| Compound | Symmetry | Theory | Result |
|---|---|---|---|
| BaRh2Bi2 | Fddd | r²SCAN+rVV10 | interband contribution to ε2 at 0.5 eV 50; interband contribution to ε2 at 0.75 eV 30; interband contribution to ε2 at 1 eV 24; interband contribution to ε2 at 1.25 eV 19; interband contribution to ε2 at 1.5 eV 19; interband contribution to ε2 at 2 eV 14 |
| ordered TiTe0.5Se0.5 | P2_1/c | DFT (r2SCAN) | avg. Bader vol. (Ti) 12.0 Å^3; avg. Bader vol. (Te) 31.6 Å^3; avg. Bader vol. (Se) 25.3 Å^3 |
| AcRh3Sn2 | P6/mmm | DFT (r2SCAN) | unscreened Drude plasma frequency ħω_p 4.24 eV; smallest principal value of unscreened ħω_p 2.47 eV; first (lowest) plasmon energy 12.51 eV; −ε′/ε″ (633 nm) 0.32; αs (opaque sample) 43 %; luminous transmittance of a 10 nm thick film 36 % |
| Cs3BaPb2F9 | P-3m1 | DFT (r2SCAN) | average net Bader charge per Cs atom 0.92 e; average net Bader charge per Ba atom 1.69 e; average net Bader charge per Pb atom 1.57 e; average net Bader charge per F atom -0.84 e |